DFT results

r2SCAN gives an O atom (bonded to 1 In, 1 Ga and 2 Zn; 3.68 Å from the defect) at interstitial H (charge +1; as a hydroxyl; nearest metals Zn at 2.5 Å, Zn at 2.5 Å, In at 2.6 Å, In at 2.8 Å and In at 3.1 Å) in InGaZnO₄ in the amorphous state (remark: such values missed their lab check; a learned potential made the glass; includes a lasting rearrangement of the glass) a ¹⁷O quadrupolar coupling constant C_Q of 3.29 MHz and an asymmetry parameter of the nuclear quadrupole interaction of 0.66.